DFT results

DFT-HSE06 predicts that Sn2HgS3 (I4/mmm) (remark: doubtful: it includes the strain energy of another functional's geometry) has a formation energy of -0.23 eV per atom.
DFT-PBEsol gives FeIr4In3 (P4/mmm) (+2.4% biaxial strain in the (001) plane, other dimensions held) a density of states within about 0.2 eV of the Fermi level of 0.473 states/eV per atom, a spin polarisation near the Fermi level of -25.42 %, a largest spin moment on one atom of 3.223 μB, an orbital moment of the most magnetic element of 0.117 μB, an energy relative to the unstrained cell of 23.41 meV/atom and a mean in-plane stress, positive in tension of 9.412 GPa.
rVV10 gives C5H8F4N2O (C2/c) (+1.5% biaxial strain in the (001) plane) an energy relative to the unstrained cell of 0.286 meV/atom and a mean in-plane stress, positive in tension of 0.330 GPa.
DFT-r2SCAN predicts that Y2RePt3Si4 (P-4m2) (biaxially strained by +1.5% in the (001) plane) has a strain normal to the (001) plane of -1.488 %.